Calculated properties

Formula	Case	Theory	¹⁴N Fermi contact hyperfine constant [MHz]	Dipolar hyperfine coupling T of ¹⁴N (A∥ = A<sub>iso</sub> + 2T) [MHz]	C<sub>Q</sub>(¹⁴N) [MHz]	∫(ρ↑ − ρ↓) dV over the atom's Voronoi cell [electrons]
w-aluminium nitride	substitutional Ta impurity at the Al site (TaAl), charge 0, spin 1, about C3v symmetry, nucleus: N with 4 Al at 1.92 to 1.97 Å and 1 Ta at 2.65 Å, 2.65 Å from the atom with the most spin	DD-PBE0 on HSE06 geometries	-0.72	-0.44	1.00	0.039